DFT results

formula & symmetry & theory & magnetic moment per atom [μB per atom] \\
\hline
YFe2Sn2 & I4/mmm & SCAN & 1.11 \\